Simulation summary

- BaZn2 (Imma): DFT-r2SCAN bulk elastic modulus 31 GPa
- orthorhombic Co$_{2}$Pd$_{6}$Cu (No. 69): DFT-r2SCAN bulk elastic modulus 174 GPa
- tetragonal MgZr$_{2}$Cu$_{2}$ (No. 136): DFT-r2SCAN bulk elastic modulus 106 GPa
- monoclinic Sr$_{2}$Pd$_{2}$Sn (No. 15): DFT-r2SCAN bulk elastic modulus 56 GPa
- orthorhombic Y$_{5}$As$_{4}$S (No. 71): DFT-r2SCAN bulk elastic modulus 84 GPa
- Sc4RhPt2Zn (R-3m): DFT-r2SCAN bulk elastic modulus 131 GPa
- orthorhombic Hf$_{3}$ZnO (No. 63): DFT-r2SCAN bulk elastic modulus 161 GPa
- tetragonal ZrPd$_{5}$P (No. 123): DFT-r2SCAN bulk elastic modulus 180 GPa